Crystal; System; Theory; Remark; Thermochemical threshold energy at 0 K [eV]
dipolar dissociation (DD) channel e⁻ + MoOCl4 → Cl⁻ + [MoOCl3]⁺ + e⁻ (gas phase); -; PBE0-D3(BJ)//ωB97X-D3(BJ); not checked against measurements; 7.18
gas-phase dissociative ionization e⁻ + IrMe3 → IrMe2⁺ + CH3 + 2 e⁻; -; PBE0-D3(BJ)//ωB97X-D3(BJ); "not checked against measurements; includes a large, rough spin-orbit shift"; 10.48
the gas-phase ion-pair formation e⁻ + SeOBr → SeO⁺ + Br⁻ + e⁻; -; CCSD(T)//ωB97X-D3(BJ); not checked against measurements; 8.34
GeH3⁻ formation from Ti(GeH3)Cl3 by gas-phase DEA with loss of neutral TiCl3; -; B2GP-PLYP-D3(BJ)//ωB97X-D3(BJ); not checked against measurements; 0.36
the gas-phase dissociative ionization e⁻ + ZrF(OH)3 → ZrF(OH)2⁺ + OH + 2 e⁻; -; PBE0-D3(BJ)//ωB97X-D3(BJ); not checked against measurements; 12.08
gas-phase dissociative ionization e⁻ + NMe3 → CH2NMe2⁺ + H + 2 e⁻; parent molecule: trimethylamine; CCSD(T)//ωB97X-D3(BJ); -; 9.38
the gas-phase ion-pair formation e⁻ + Bi(SiH3)2 → Bi(SiH3)⁺ + SiH3⁻ + e⁻; -; PBE0-D3(BJ)//ωB97X-D3(BJ); not checked against measurements; 8.30
gas-phase dissociative electron attachment e⁻ + nacnac → CH3NCCHC(CH3)NCH3⁻ + CH3; parent molecule: the neutral radical of the N,N'-dimethyl-2,4-pentanediiminato ligand; B2GP-PLYP-D3(BJ)//ωB97X-D3(BJ); "not checked against measurements; spin-contaminated"; 1.40
the gas-phase dissociative ionization e⁻ + HfCl4 → HfCl3 + Cl⁺ + 2 e⁻; -; B2GP-PLYP-D3(BJ)//ωB97X-D3(BJ); not checked against measurements; 18.14
gas-phase dissociative electron attachment e⁻ + BiMe3 → BiMe2⁻ + CH3; -; B2GP-PLYP-D3(BJ)//ωB97X-D3(BJ); not checked against measurements; 1.26
gas-phase dissociative ionization e⁻ + ZrCpMe3 → ZrMe3 + Cp⁺ + 2 e⁻; -; PBE0-D3(BJ)//ωB97X-D3(BJ); not checked against measurements; 12.58
the gas-phase dissociative electron attachment e⁻ + ZrCpH3 → ZrCpH2⁻ + H; -; r²SCAN-D4//ωB97X-D3(BJ); not checked against measurements; 2.25